{"formula": "MnLi2Cl4", "sg": "I-42m, #121", "xc": "MACE-MPA-0 (machine-learned potential)", "remark": "without LO-TO splitting", "highest Γ-point phonon frequency [1/cm]": 310}
{"formula": "Sn3PdRh2La2", "sg": "Amm2, #38", "case": "-1% isotropic strain within the (001) plane", "xc": "SevenNet-l3i5 (machine-learned potential)", "volume [Å3/atom]": 23.7}
{"formula": "Cs2PdNiH6", "sg": "P-3m1", "xc": "r²SCAN", "E_form [eV per atom]": -0.25}
{"formula": "Pb5Si4C3", "sg": "Pm, #6", "case": "under 1 GPa pressure", "xc": "r²SCAN", "calculated band gap [eV]": 0.00}
{"formula": "Cu2CoI4", "sg": "Fmm2", "xc": "LDA", "maximum local spin moment [Bohr magnetons]": 2.123}
{"formula": "C4Br4S3", "sg": "P-1, #2", "case": "under 1 GPa pressure", "xc": "r²SCAN+D3(BJ)", "volume [Å3/atom]": 21.3}
{"formula": "GaYB2O6", "sg": "R-3, #148", "xc": "r²SCAN", "C13 [GPa]": 114.2, "C33 [GPa]": 219.4, "C44 [GPa]": 73.33, "Poisson's ratio (Hill)": 0.305, "polycrystalline longitudinal sound velocity [km/s]": 7.941, "polycrystalline shear wave velocity [km/s]": 4.204}
{"formula": "GaCoRhHf", "sg": "F-43m, #216", "xc": "SevenNet-l3i5 (machine-learned potential)", "E_form [eV per atom]": -0.67}
{"formula": "Al4AgMn3", "sg": "Pmmm, #47", "case": "using the Mn3CuAl4 cell parameters", "xc": "PBEsol", "near-Fermi-level density of states (DOS, window half-width ≈ 0.2 eV) [states/eV per atom]": 0.828, "spin polarization around the Fermi energy [%]": -60.66, "maximum local spin moment [Bohr magnetons]": 1.587}
{"formula": "Zn4IrMn", "sg": "C2/m, #12", "case": "uniaxial strain ∥ [100]: +1%", "xc": "PBEsol", "near-Fermi-level density of states (DOS, window half-width ≈ 0.4 eV) [states/eV per atom]": 0.358, "maximum local spin moment [Bohr magnetons]": 3.514, "strain energy Es [meV/atom]": 0.742, "σ_uniaxial (tensile > 0) [GPa]": 1.778}
{"formula": "Al2RhNi", "sg": "Fm-3m, #225", "xc": "AM05", "min. optical phonon freq. at Γ (imag. as negative) [1/cm]": 177.9}
{"formula": "TlCsF2", "sg": "Amm2, #38", "xc": "TASK", "calculated direct gap Eg,dir [eV]": 5.301}
{"formula": "IrHgF6", "sg": "R-3, #148", "xc": "PBEsol", "min. optical phonon freq. at Γ (imag. as negative) [1/cm]": 94.89}
{"formula": "Ga2Co2Sc", "sg": "I4/mmm, #139", "xc": "PBEsol", "near-Fermi-level density of states (DOS, window half-width ≈ 0.2 eV) [states/eV per atom]": 0.854}
{"formula": "Rh2CrCa", "sg": "P4/mmm, #123", "case": "under 6 GPa pressure", "xc": "PBEsol+SOC", "net magnetic moment μ [μB/atom]": 0.50}
{"formula": "CuInO", "sg": "Cmme, #67", "xc": "PBEsol", "volume [Å3/atom]": 17.0}
{"formula": "Co2RhTi", "sg": "P4/mmm, #123", "xc": "LAK", "remark": "doubtful: a missing or small moment may come from starting with too little spin, or none", "near-Fermi-level density of states (DOS, window half-width ≈ 0.2 eV) [states/eV per atom]": 0.883, "mean Fermi velocity ⟨vF⟩ [10⁵ m/s]": 3.205}
{"formula": "Cd2PbSeTe2", "sg": "Cm, #8", "xc": "PBEsol", "E_form [eV per atom]": -0.32}
{"formula": "BiAuSr2O6", "sg": "C2/m, #12", "xc": "HSE06", "calculated direct gap Eg,dir [eV]": 3.129, "directionally averaged hole effective mass (harmonic mean) [m_e]": 2.443}
{"formula": "MgZn3O4", "sg": "Pm", "case": "+1.5% uniaxial strain along [001]", "xc": "PBEsol", "min. optical phonon freq. at Γ (imag. as negative) [1/cm]": 87.73}
{"formula": "TiSn2S6", "sg": "P-31m", "xc": "HSE06", "calculated band gap [eV]": 0.95}
{"formula": "Rh4SmLaSi4", "sg": "Cmmm, #65", "case": "+0.5% isotropic strain within the (010) plane", "xc": "PBEsol+DMFT", "quasi-particle mass in units of the bare band mass": 1.043}
{"formula": "GaCu8", "sg": "I4/mmm, #139", "case": "uniaxial strain ∥ [001]: +2%", "xc": "GFN1-xTB (tight binding)", "strain energy Es [meV/atom]": 0.553, "σ_uniaxial (tensile > 0) [GPa]": 0.807}
{"formula": "ordered TiSi0.5Ge0.5O4", "sg": "I-4m2, #119", "xc": "HSE06", "volume [Å3/atom]": 10.0}
{"formula": "ZrMgSe2", "sg": "P63/mmc, #194", "xc": "HSE06", "calculated direct gap Eg,dir [eV]": 1.297}
{"formula": "C49 zirconium disilicide", "case": "+2% isotropic strain within the (010) plane", "xc": "r²SCAN", "near-Fermi-level density of states (DOS, window half-width ≈ 0.2 eV) [states/eV per atom]": 0.230, "strain energy Es [meV/atom]": 11.79, "average in-plane stress (tensile positive) [GPa]": 5.574}
{"formula": "LiZnSeH", "sg": "R-3m", "xc": "PBEsol", "volume [Å3/atom]": 15.5}
{"formula": "PdNi2", "sg": "P-3m1", "case": "+1.5% biaxial strain in the (0001) plane", "xc": "PBEsol+DMFT", "highest long-lived on-site d-electron moment in the paramagnetic (PM) phase [Bohr magnetons]": 0.529, "largest instantaneous d-shell magnetic moment [Bohr magnetons]": 1.054, "quasi-particle mass in units of the bare band mass": 2.981}
{"formula": "CsTlPdSe2", "sg": "Imm2", "xc": "DD-RSH-CAM+SOC", "calculated band gap [eV]": 1.20}
{"formula": "Co3SiTe4", "sg": "I-42m", "xc": "PBEsol", "volume [Å3/atom]": 22.9}
{"formula": "Hg3Zn3Se5Te", "sg": "P3m1, #156", "xc": "MACE-MPA-0 (machine-learned potential)", "volume [Å3/atom]": 28.2}
{"formula": "Ni3Ga", "sg": "I4/mmm", "xc": "WC", "remark": "doubtful: it includes the strain energy of another functional's geometry", "E_form [eV per atom]": -0.30}